r²SCAN run on InAl5Te3Se3, freestanding sheet finished: energy of mixing from In2TeSe and Al2TeSe as such sheets = 6.663 meV/atom
PET-MAD-S 1.6 (machine-learned potential) run on Al4In2Te3Se3, sheet finished: energy of mixing from In2TeSe and Al2TeSe as such sheets = 5.124 meV/atom